Computed values

HSE06 predicts that ThScZrP<sub>2</sub>ON in R3m, rhombohedral has a computed bandgap energy of 1.0 eV.

r²SCAN gives TiWN3 in C2/m (no spin) a ΔE<sub>f</sub> of -1.0 eV/atom.

r2SCAN+U gives YCrNbO<sub>6</sub> in Pc, monoclinic a crystal density of 5.30 g/cm^3, an energy above the convex hull of competing phases of 44 meV atom⁻¹ and a density of states at the Fermi level of 0.07 per eV per atom.

r²SCAN predicts that Sr2TiGeO6 in I41/amd has a computed bandgap energy of 2.8 eV.

r2SCAN+rVV10 predicts that Cs<sub>2</sub>In<sub>3</sub> in I4/mmm, tetragonal has a crystal density of 5.15 g/cm^3, an energy above the convex hull of competing phases of -30 meV atom⁻¹ and a cohesive energy E<sub>c</sub> of 2.21 eV/atom.

r2SCAN+rVV10 gives Ag<sub>2</sub>In<sub>2</sub>Te<sub>3</sub>S in C2, monoclinic a net spin moment of 0.0 Bohr magnetons per atom.

r²SCAN gives Ag<sub>2</sub>MgO<sub>2</sub> in P4<sub>1</sub>2<sub>1</sub>2, tetragonal a computed bandgap energy of 1.0 eV.

r²SCAN gives η-Fe<sub>5</sub>Si<sub>3</sub>(11-22) a surface formation energy of 1.9 J/m².